Calculated properties

r2SCAN+rVV10 run on Tl₂Sn₃Cl₈ (space group C2/m, #12) finished: thallium 6s occupation number per atom = 2.0, band center ε_6s − E_VBM of occupied Tl states = -3.76 eV, thallium 6p occupation number per atom = 0.7, tin 5s occupation number per atom = 1.9, band center ε_5s − E_VBM of occupied Sn states = -4.73 eV, tin 5p occupation number per atom = 1.4